1. ReO3-type scandium fluoride, hydrogen incorporated on the fluorine sublattice (H_F), on 1 of 24 sublattice sites: HSE06 unit cell dimension a 4.029 Å, ⟨d_NN⟩ (dopant site, 2-fold coordination) 1.987 Å, change in cell volume per atom -0.347 %
2. scandium hafnium titanium antimonide ScHfTi2Sb2 in I4mm, tantalum incorporated on the titanium sublattice (Ta_Ti), on 1 of 10 sublattice sites: PBEsol substitutional energy 0.49 eV